{"formula": "BaSr5Ti4O14", "sg": "Cmmm", "xc": "GGA-PBEsol", "formation enthalpy [eV per atom]": -3.17}
{"formula": "orthorhombic Al4FeOs", "sg": "Pmc21, #26", "xc": "GGA-PBEsol", "formation enthalpy [eV per atom]": -0.36}
{"formula": "monoclinic Ag2GeS3", "sg": "Cc, #9", "lab value": "Ag2GeS3 (Cmc21): formation enthalpy = -198 kJ/mol, or -0.342 eV/atom (298 K, EMF)", "xc": "r²SCAN", "formation enthalpy [eV per atom]": -0.30}
{"formula": "tetragonal Cr7Mo4Ta2V2W", "sg": "I-42m, #121", "xc": "vdW-DF-cx", "remark": "doubtful: it includes the strain energy of another functional's geometry", "formation enthalpy [eV per atom]": 0.03}
{"formula": "beta-Li3O4Ta", "xc": "MACE-MPA-0 (machine-learned potential)", "formation enthalpy [eV per atom]": -2.64}
{"formula": "trigonal MgPt2Si2Y", "sg": "P-3m1, #164", "xc": "r2SCAN+SOC", "formation enthalpy [eV per atom]": -1.01}
{"formula": "monoclinic Al3BGaInP6", "sg": "Cm, #8", "xc": "PET-MAD-S 1.6+D3(BJ) (machine-learned potential)", "formation enthalpy [eV per atom]": -0.43}
{"formula": "tetragonal In4SbSe3", "sg": "I4/mmm, #139", "xc": "r²SCAN", "formation enthalpy [eV per atom]": -0.47}
{"formula": "Ta2Co2AlSb", "sg": "I-42d", "xc": "SevenNet-l3i5 (machine-learned potential)", "formation enthalpy [eV per atom]": -0.28}
{"formula": "monoclinic ordered In0.2Al0.2Ga0.6Sb", "sg": "Cm, #8", "xc": "r²SCAN", "formation enthalpy [eV per atom]": -0.23}
{"formula": "CuIn2Sb2", "sg": "P21/c", "xc": "r2SCAN+D4+SOC", "remark": "doubtful: it includes the strain energy of another functional's geometry", "formation enthalpy [eV per atom]": 0.02}
{"formula": "monoclinic ordered LiBiSe0.25S0.75", "sg": "Cm, #8", "xc": "PET-OMAD-S+D3(BJ) (machine-learned potential)", "formation enthalpy [eV per atom]": -0.75}
{"formula": "monoclinic AgBiSe3Sr", "sg": "P21/m, #11", "xc": "r²SCAN", "formation enthalpy [eV per atom]": -0.98}
{"formula": "TaV2N3", "sg": "R32", "xc": "RPA@r2SCAN", "formation enthalpy [eV per atom]": -1.20}
{"formula": "Li2MnBr2Cl2", "sg": "Pmm2", "xc": "SCAN", "remark": "doubtful: it includes the strain energy of another functional's geometry", "formation enthalpy [eV per atom]": -1.74}
{"formula": "Co4Pd2PtMn2", "sg": "C2/m", "xc": "HSE", "remark": "doubtful: it includes the strain energy of another functional's geometry", "formation enthalpy [eV per atom]": -0.24}
{"formula": "tetragonal Ni12Sb3Ti", "sg": "P4/mmm, #123", "xc": "GGA-PBEsol", "formation enthalpy [eV per atom]": -0.25}
{"formula": "orthorhombic AgAu3La6", "sg": "Amm2, #38", "xc": "GGA-PBEsol", "formation enthalpy [eV per atom]": -0.49}
{"formula": "tetragonal AlAu2Pd2", "sg": "I4/mmm, #139", "xc": "r²SCAN", "formation enthalpy [eV per atom]": -0.52}
{"formula": "tetragonal As2Mg2Pt5", "sg": "P4/mmm, #123", "xc": "GGA-PBEsol", "formation enthalpy [eV per atom]": -0.46}
{"formula": "hexagonal Bi3In2Sb", "sg": "P-6m2, #187", "xc": "LDA", "formation enthalpy [eV per atom]": 0.08}
{"formula": "trigonal GaN2Y", "sg": "P3121, #152", "xc": "PET-OMAD-S (machine-learned potential)", "formation enthalpy [eV per atom]": -1.05}
{"formula": "Nb5SeO", "sg": "Cmmm", "xc": "rVV10", "formation enthalpy [eV per atom]": -0.68}
{"formula": "monoclinic BaCa2Ge3La3Sn3", "sg": "C2, #5", "xc": "r²SCAN", "formation enthalpy [eV per atom]": -0.77}